Computed values

Crystal	System	Method	Shortest In-In internuclear distance in the cluster [Å]	Shortest distance to a surface W atom [Å]	Cluster charge by Bader (QTAIM) partitioning [e]	net Hirshfeld spin moment of the cluster [μB]	E_adh, frozen free-cluster reference (positive = bound) [eV]
cluster of 4 In atoms on the clean W termination of WC(0001)	energetically preferred flat adsorption geometry	r²SCAN+rVV10	2.98	2.80	0.22	0.0	9.61